crystal, symmetry, functional, remark, result
Li2AuGa, F-43m, HSE06 hybrid DFT, not checked against measurements, ballistic conductance per unit area across the (001) plane 0.855 ×10¹⁵ S/m²; ballistic conductance per unit area across the (110) plane 0.830 ×10¹⁵ S/m²; ballistic conductance per unit area across the (111) plane 0.847 ×10¹⁵ S/m²; orientation-averaged ballistic conductance per unit area 0.843 ×10¹⁵ S/m²
gas-phase unimolecular decomposition of the P(O)H2 cation to P(O)H + H⁺, -, ωB97M-V//ωB97X-D3(BJ), not checked against measurements, energy of dissociation at 0 K 6.55 eV